a free-standing (110) film of 6 cation layers cut from tetragonal (P42/nmc) ZrO2, indexed on a 3.6 × 3.6 × 5.2 Å cell, with 2 × (O replaced by NH) on each face per 26 Å² cell
functional: HSE06 on r2SCAN+rVV10 geometries
remark: not checked against measurements; the bare film is only metastable; it may have no barrier to the lower form; only metastable
reaction energy ΔE per replacement of O with NH on the pristine film, consuming NH₃ and releasing H₂O (negative if favourable): 0.829 eV